Calculated properties

Formula & Symmetry & Case & measured & Theory & Remark & Theoretical energy band gap [eV] \\
\hline
AlGaZn$_2$Ca(100) surface & Imm2 & 10.2 Å thick film & - & HSE & - & 0.0 \\
α-gallium sesquioxide(0001) surface & - & 4.5 Å thick film & bulk Ga2O3 (α, corundum, R-3c): band gap = 5.1 eV & HSE06@PBE & - & 4.0 \\
Lu$_2$CAt$_2$ & P$\bar{3}$m1 & 2D sheet, number of layers: 1 & - & r²SCAN+D3(BJ) & - & 0.3 \\
Ag$_3$Pt$_2$Sc$_3$(10$\bar{1}$0) surface & P$\bar{6}$2m & 18.8 Å thick film & - & HSEsol & - & 0.0 \\
CsGeTaS$_5$ & P$\bar{1}$ & - & CsGeTaS5 (triclinic): band gap = 1.99 eV & HSE & - & 1.9 \\
ordered HfS$_{1.5}$Te$_{0.5}$ & Pm & - & - & HISS+SOC & - & 0.6 \\
Mo$_3$V$_5$(110) surface & P4/mmm & 8.5 Å thick film & - & HSE & - & 0.0 \\
Zr$_4$Mg$_3$ & - & (101)-oriented slab, approximately 9 Å thick, {771} in cubic notation, with lithium replacing the outermost magnesium & - & HSE & - & 0.0 \\
In$_2$Sc$_6$N(111) surface & Fm$\bar{3}$m & 5.1 Å thick film & - & HSE & - & 0.0 \\
K2NaZnF6 & Fm-3m & (110) surface, 11.7 Å film & - & GGA-PBEsol & - & 0.0 \\
InSb3S6 & P21/m & sheet, 2 layers & - & HSE06+D3(BJ) & doubtful: the cells may differ in a second way, such as a distortion that only some of them made, so their differences needn't come from the stated change & 1.4 \\
Zn$_2$Zr$_3$La$_2$(11$\bar{2}$0) surface & R3m & 7.6 Å thick film & - & vdW-DF-cx & - & 0.0 \\
ZrZn$_2$F$_8$(110) surface & C2/m & 11.2 Å thick film & - & LDA & - & 4.4 \\
SnNaF$_2$Br & P2$_1$/m & - & - & DD-r²SCANH & - & 5.4 \\
SnInSr$_2$ & Fm$\bar{3}$m & - & - & HSE & - & 0.0 \\
MoTi$_2$Sb & P4/mmm & - & - & GGA-PBEsol & - & 0.0 \\